Calculated properties

We ran DFT (PBEsol) on Cr8Ru5 in R-3m and found that its bulk elastic modulus is 294 GPa. We ran DFT (PBEsol) on TiTa2NbMo4 in R-3m and found that its bulk elastic modulus is 227 GPa. When Ru2IrCuAl2 in P4/mmm is calculated with BEEF-vdW, the bulk elastic modulus is 204 GPa. We ran DFT (PBEsol) on Ti5Ni3 in P4/mmm and found that its bulk elastic modulus is 155 GPa.